crystal; space group; method; bulk modulus [GPa]
O4RhV; P21, #4; r2SCAN+U; 202